an adatom of Sb on free-standing monolayer 2H-MoSe2
functional: HSE06
remark: not checked against measurements
binding energy of the free neutral atom to the sheet (positive if bound): 0.05 eV

interstitial Se inside the layer in free-standing monolayer 1T-PtSe2
functional: HSE06
remark: depends on the cell's size; the same atoms are lower as another defect; not checked against measurements
binding energy of the free neutral atom to the sheet (positive if bound): -0.74 eV

freestanding buckled arsenene monolayer with one adsorbed F atom
functional: rev-vdW-DF2
remark: not checked against measurements
binding energy of the free neutral atom to the sheet (positive if bound): 2.99 eV

Sb atom adsorbed on the surface of a freestanding 1T-HfSe₂ monolayer
functional: r²SCAN+rVV10
remark: not checked against measurements
binding energy of the free neutral atom to the sheet (positive if bound): 0.53 eV

O atom adsorbed on the surface of a freestanding 1T-ZrSe₂ monolayer
functional: HSE06
remark: the same atoms are lower as another defect; a lower state was found; not checked against measurements
binding energy of the free neutral atom to the sheet (positive if bound): 1.42 eV

O adatom on freestanding monolayer 2H-WS₂ under 4% biaxial tensile strain
functional: r²SCAN+rVV10
remark: not checked against measurements
binding energy of the free neutral atom to the sheet (positive if bound): 3.36 eV

Ag adatom on free-standing monolayer 2H-MoS₂
functional: rev-vdW-DF2
remark: not checked against measurements
binding energy of the free neutral atom to the sheet (positive if bound): 0.72 eV

K atom adsorbed on the surface of a freestanding 1T-HfS₂ monolayer
functional: r²SCAN+rVV10
remark: depends on the cell's size; not checked against measurements
binding energy of the free neutral atom to the sheet (positive if bound): 2.88 eV